Computed values

| Compound | Space group | Theory | Remark | Alloy formation enthalpy from the P4/mmm parent compounds Sc3Ru2Ni and Sc3Co2Ni [meV atom⁻¹] |
|---|---|---|---|---|
| Sc6CoRu3Ni2 | I4mm | LDA | doubtful: it includes the strain energy of another functional's geometry | -12.07 |